Calculated properties

We ran r2SCAN+SOC on La8 P3 Se5 (space group R3̄m, no. 166) and found that its D(E) averaged from about 0.4 eV below to about 0.4 eV above EF is 0.424 states/eV per atom. We ran r2SCAN+rVV10 on a V_Ti[0] center (site 3 of 3) in C6 Ti5 Zr1 (space group P3̄m1, no. 164) (48-atom host supercell) (remark: doubtful: the cell's symmetry or starting geometry may have kept it from a lower structure) and found that its D(E) averaged from about 0.4 eV below to about 0.4 eV above EF is 0.225 states/eV per atom.